First-principles data

CB electrons in rhombohedral PbCs₄Cl₆ (space group #167) was studied in HSE06 with spin–orbit coupling (remark: The electrons are so heavy that they may hop rather than move in bands, which the calculation assumes), where its Seebeck coefficient at 600 K (doping 1e+18 per cm³) equals -717 μV/K, its Seebeck coefficient at 600 K (doping 1e+19 per cm³) equals -518 μV/K, its Seebeck coefficient at 600 K (doping 1e+20 per cm³) equals -318 μV/K and its Seebeck coefficient at 600 K (doping 1e+21 per cm³) equals -107 μV/K.
Within HSE06 with spin–orbit coupling, holes in CsNaS (space group P4/nmm) is found to have a Seebeck coefficient at 600 K (doping 1e+18 per cm³) of 734 μV/K, a Seebeck coefficient at 600 K (doping 1e+19 per cm³) of 536 μV/K, a Seebeck coefficient at 600 K (doping 1e+20 per cm³) of 344 μV/K and a Seebeck coefficient at 600 K (doping 1e+21 per cm³) of 187 μV/K.
Hole transport in tetragonal CuNa₅O₂S (space group #123) was studied in HSE06 with spin–orbit coupling, where its Seebeck coefficient at 600 K (doping 1e+18 per cm³) equals 766 μV/K, its Seebeck coefficient at 600 K (doping 1e+19 per cm³) equals 568 μV/K, its Seebeck coefficient at 600 K (doping 1e+20 per cm³) equals 372 μV/K and its Seebeck coefficient at 600 K (doping 1e+21 per cm³) equals 187 μV/K.
Hole transport in trigonal Tb₂O₂S (space group #164) was studied in hybrid DFT (HSE06), where its Seebeck coefficient at 600 K (doping 1e+18 per cm³) equals 688 μV/K, its Seebeck coefficient at 600 K (doping 1e+19 per cm³) equals 490 μV/K, its Seebeck coefficient at 600 K (doping 1e+20 per cm³) equals 293 μV/K and its Seebeck coefficient at 600 K (doping 1e+21 per cm³) equals 108 μV/K.
CB electrons in rhombohedral BaGeF₆ (space group #166) was studied in r2SCAN with spin–orbit coupling, where its Seebeck coefficient at 600 K (doping 1e+18 per cm³) equals -519 μV/K, its Seebeck coefficient at 600 K (doping 1e+19 per cm³) equals -323 μV/K and its Seebeck coefficient at 600 K (doping 1e+20 per cm³) equals -144 μV/K.
Within HSE06 with spin–orbit coupling, CB electrons in monoclinic Bi₂O₂Se (space group #15) is found to have a Seebeck coefficient at 600 K (doping 1e+18 per cm³) of -518 μV/K, a Seebeck coefficient at 600 K (doping 1e+19 per cm³) of -322 μV/K, a Seebeck coefficient at 600 K (doping 1e+20 per cm³) of -143 μV/K and a Seebeck coefficient at 600 K (doping 1e+21 per cm³) of -43 μV/K.
Within HSE06 with spin–orbit coupling, holes in SrTa4O11 (space group P6322) is found to have a Seebeck coefficient at 600 K (doping 1e+18 per cm³) of 714 μV/K, a Seebeck coefficient at 600 K (doping 1e+19 per cm³) of 516 μV/K, a Seebeck coefficient at 600 K (doping 1e+20 per cm³) of 325 μV/K and a Seebeck coefficient at 600 K (doping 1e+21 per cm³) of 167 μV/K.
CB electrons in monoclinic BiPO₄ (space group #11) was studied in HSE06 with spin–orbit coupling, where its Seebeck coefficient at 600 K (doping 1e+18 per cm³) equals -755 μV/K, its Seebeck coefficient at 600 K (doping 1e+19 per cm³) equals -557 μV/K, its Seebeck coefficient at 600 K (doping 1e+20 per cm³) equals -360 μV/K and its Seebeck coefficient at 600 K (doping 1e+21 per cm³) equals -172 μV/K.
Within r2SCAN with spin–orbit coupling, CB electrons in monoclinic PdNa₂F₄ (space group #14) (remark: The undoped crystal's own electrons and holes change the coefficient by 10 μV/K or more up to 10¹⁸ per cm³ at 900 K, and the second set's often at heavier doping and lower temperature too. Those values hang on the gap, and on giving electrons and holes the same relaxation time. r2SCAN usually makes a gap too narrow. HSE06 gives these bands a gap of 3.61 eV; The electrons are so heavy that they may hop rather than move in bands, which the calculation assumes) is found to have a Seebeck coefficient at 600 K (doping 1e+18 per cm³) of -867 μV/K, a Seebeck coefficient at 600 K (doping 1e+19 per cm³) of -668 μV/K, a Seebeck coefficient at 600 K (doping 1e+20 per cm³) of -470 μV/K and a Seebeck coefficient at 600 K (doping 1e+21 per cm³) of -268 μV/K.
Within HSE06 with spin–orbit coupling, hole transport in rhombohedral ZnBa₃O₄ (space group #167) is found to have a Seebeck coefficient at 600 K (doping 1e+18 per cm³) of 757 μV/K, a Seebeck coefficient at 600 K (doping 1e+19 per cm³) of 558 μV/K, a Seebeck coefficient at 600 K (doping 1e+20 per cm³) of 361 μV/K and a Seebeck coefficient at 600 K (doping 1e+21 per cm³) of 174 μV/K.
Within HSE06 with spin–orbit coupling, electrons in MgHf2O5 (space group Cmcm) is found to have a Seebeck coefficient at 600 K (doping 1e+18 per cm³) of -522 μV/K, a Seebeck coefficient at 600 K (doping 1e+19 per cm³) of -328 μV/K, a Seebeck coefficient at 600 K (doping 1e+20 per cm³) of -170 μV/K and a Seebeck coefficient at 600 K (doping 1e+21 per cm³) of -80 μV/K.
Electrons in ThCu2Si2 (space group I4/mmm) was studied in r2SCAN with spin–orbit coupling (remark: The undoped crystal's own electrons and holes change the coefficient by 10 μV/K or more up to 10²¹ per cm³ at 300 K, up to 10²¹ at 600 K and up to 10²¹ at 900 K, and the second set's often at heavier doping and lower temperature too. Those values, of which some even have their sign reversed, hang on the overlap, and on giving electrons and holes the same relaxation time. r2SCAN can close a real gap), where its Seebeck coefficient at 600 K (doping 1e+18 per cm³) equals 2 μV/K, its Seebeck coefficient at 600 K (doping 1e+19 per cm³) equals 2 μV/K, its Seebeck coefficient at 600 K (doping 1e+20 per cm³) equals 2 μV/K and its Seebeck coefficient at 600 K (doping 1e+21 per cm³) equals -4 μV/K.
CB electrons in rhombohedral Zn₂P₂Se₆ (space group #148) was studied in r2SCAN with spin–orbit coupling, where its Seebeck coefficient at 600 K (doping 1e+18 per cm³) equals -414 μV/K, its Seebeck coefficient at 600 K (doping 1e+19 per cm³) equals -225 μV/K, its Seebeck coefficient at 600 K (doping 1e+20 per cm³) equals -106 μV/K and its Seebeck coefficient at 600 K (doping 1e+21 per cm³) equals -89 μV/K.
Electrons in SmH3 (space group P-3c1) was studied in hybrid DFT (HSE06), where its Seebeck coefficient at 600 K (doping 1e+18 per cm³) equals -381 μV/K, its Seebeck coefficient at 600 K (doping 1e+19 per cm³) equals -279 μV/K and its Seebeck coefficient at 600 K (doping 1e+20 per cm³) equals -110 μV/K.
Within HSE06 with spin–orbit coupling, CB electrons in monoclinic BiTeSe₃ (space group #11) is found to have a Seebeck coefficient at 600 K (doping 1e+18 per cm³) of -1 μV/K, a Seebeck coefficient at 600 K (doping 1e+19 per cm³) of -1 μV/K, a Seebeck coefficient at 600 K (doping 1e+20 per cm³) of -1 μV/K and a Seebeck coefficient at 600 K (doping 1e+21 per cm³) of -4 μV/K.
Within r2SCAN with spin–orbit coupling, hole transport in hexagonal AuNdGe (space group #186) (remark: The undoped crystal's own electrons and holes change the coefficient by 10 μV/K or more up to 10²⁰ per cm³ at 300 K, up to 10²¹ at 600 K and up to 10²¹ at 900 K, and the second set's often at heavier doping and lower temperature too. Those values, of which some even have their sign reversed, hang on the overlap, and on giving electrons and holes the same relaxation time. r2SCAN can close a real gap) is found to have a Seebeck coefficient at 600 K (doping 1e+18 per cm³) of -13 μV/K, a Seebeck coefficient at 600 K (doping 1e+19 per cm³) of -13 μV/K, a Seebeck coefficient at 600 K (doping 1e+20 per cm³) of -11 μV/K and a Seebeck coefficient at 600 K (doping 1e+21 per cm³) of 8 μV/K.